We ran PBEsol on fcc Cu Σ27 (115)[1-10] STGB with Ni (GB solute coverage = 1.0 atoms nm⁻²) (remark: the same calculation in r2SCAN missed its lab check; may depend on the cell's size; the solute's site lies off the boundary plane) and found that its strongest-binding-site segregation energy, relative to the most stable site in bulk Cu (negative if bound) is -0.02 eV.